DFT results

At the scalar-relativistic PBE0 level, an isolated pair of neutral Se and I atoms (lowest electronic state found, relative to the separate atoms) (remark: not checked against measurements) shows an interaction energy (2.2 Å apart) of -1.747 eV and an interaction energy (2.4 Å apart) of -2.317 eV.

According to scalar-relativistic ωB97M-V, an isolated system of one neutral sodium atom and one neutral nickel atom (lowest potential curve found, separated-atom asymptote set to zero) (remark: not checked against measurements) has an interaction energy (1.6 Å apart) of 2.779 eV, an interaction energy (1.8 Å apart) of 0.643 eV, an interaction energy (2 Å apart) of -0.538 eV and an interaction energy (2.2 Å apart) of -1.116 eV.

According to scalar-relativistic CCSD(T), an isolated system of one neutral argon atom and one neutral cobalt atom (lowest potential curve found, separated-atom asymptote set to zero) (remark: not checked against measurements) has an interaction energy (1.2 Å apart) of 28.73 eV, an interaction energy (1.3 Å apart) of 18.91 eV, an interaction energy (1.8 Å apart) of 2.796 eV, an interaction energy (2 Å apart) of 1.686 eV, an interaction energy (2.2 Å apart) of 0.950 eV and an interaction energy (2.6 Å apart) of 0.500 eV.

At the scalar-relativistic LDA level, an isolated system of one neutral boron atom and one neutral aluminum atom (lowest potential curve found, separated-atom asymptote set to zero) (remark: not checked against measurements) shows an interaction energy (1.3 Å apart) of 6.040 eV, an interaction energy (1.4 Å apart) of 2.805 eV, an interaction energy (1.5 Å apart) of 0.567 eV, an interaction energy (1.6 Å apart) of -0.920 eV and an interaction energy (1.8 Å apart) of -2.412 eV.

According to scalar-relativistic Hartree-Fock, an isolated system of one neutral phosphorus atom and one neutral indium atom (lowest potential curve found, separated-atom asymptote set to zero) (remark: not checked against measurements) has an interaction energy (2 Å apart) of 1.540 eV and an interaction energy (2.2 Å apart) of 0.206 eV.

According to scalar-relativistic MP2, an isolated pair of neutral Kr and Bi atoms (lowest electronic state found, relative to the separate atoms) (remark: not checked against measurements; lacks spin-orbit coupling, which matters here) has an interaction energy (1.8 Å apart) of 15.27 eV, an interaction energy (2 Å apart) of 7.974 eV, an interaction energy (2.2 Å apart) of 4.434 eV, an interaction energy (2.4 Å apart) of 2.758 eV, an interaction energy (2.6 Å apart) of 1.852 eV and an interaction energy (2.8 Å apart) of 1.033 eV.

According to scalar-relativistic CCSD(T), an isolated system of one neutral chlorine atom and one neutral lead atom (lowest potential curve found, separated-atom asymptote set to zero) (remark: not checked against measurements; lacks spin-orbit coupling, which matters here) has an interaction energy (1 Å apart) of 167.5 eV, an interaction energy (1.1 Å apart) of 111.1 eV, an interaction energy (1.2 Å apart) of 74.42 eV, an interaction energy (1.3 Å apart) of 49.65 eV, an interaction energy (1.4 Å apart) of 32.57 eV and an interaction energy (1.5 Å apart) of 20.71 eV.

At the scalar-relativistic r²SCAN level, an isolated system of one neutral nickel atom and one neutral strontium atom (lowest potential curve found, separated-atom asymptote set to zero) (remark: not checked against measurements) shows an interaction energy (1.2 Å apart) of 38.36 eV, an interaction energy (1.3 Å apart) of 22.81 eV, an interaction energy (1.4 Å apart) of 13.08 eV, an interaction energy (1.5 Å apart) of 7.063 eV, an interaction energy (1.6 Å apart) of 3.398 eV and an interaction energy (1.8 Å apart) of -0.092 eV.

At the scalar-relativistic MP2 level, an isolated pair of neutral Be and Zr atoms (lowest electronic state found, relative to the separate atoms) (remark: not checked against measurements) shows an interaction energy (0.8 Å apart) of 86.90 eV, an interaction energy (0.9 Å apart) of 54.70 eV, an interaction energy (1 Å apart) of 34.20 eV, an interaction energy (1.1 Å apart) of 21.41 eV, an interaction energy (1.2 Å apart) of 13.57 eV and an interaction energy (1.3 Å apart) of 8.818 eV.

At the scalar-relativistic r²SCAN level, an isolated pair of neutral Cr and Tl atoms (lowest electronic state found, relative to the separate atoms) (remark: not checked against measurements; lacks spin-orbit coupling, which matters here) shows an interaction energy (1 Å apart) of 181.5 eV, an interaction energy (1.1 Å apart) of 120.3 eV, an interaction energy (1.2 Å apart) of 81.30 eV, an interaction energy (1.3 Å apart) of 54.53 eV, an interaction energy (1.4 Å apart) of 36.72 eV and an interaction energy (1.5 Å apart) of 24.62 eV.

According to scalar-relativistic LDA, an isolated system of one neutral rubidium atom and one neutral tin atom (lowest potential curve found, separated-atom asymptote set to zero) (remark: not checked against measurements) has an interaction energy (0.3 Å apart) of 10884.3 eV, an interaction energy (0.35 Å apart) of 7439.4 eV, an interaction energy (0.4 Å apart) of 5204.0 eV, an interaction energy (0.45 Å apart) of 3674.5 eV, an interaction energy (0.5 Å apart) of 2680.8 eV and an interaction energy (0.6 Å apart) of 1540.7 eV.

At the scalar-relativistic CCSD(T) level, an isolated system of one neutral beryllium atom and one neutral arsenic atom (lowest potential curve found, separated-atom asymptote set to zero) (remark: not checked against measurements) shows an interaction energy (0.1 Å apart) of 9244.6 eV, an interaction energy (0.125 Å apart) of 6417.4 eV, an interaction energy (0.15 Å apart) of 4645.3 eV, an interaction energy (0.2 Å apart) of 2640.4 eV, an interaction energy (0.25 Å apart) of 1637.9 eV and an interaction energy (0.3 Å apart) of 1093.9 eV.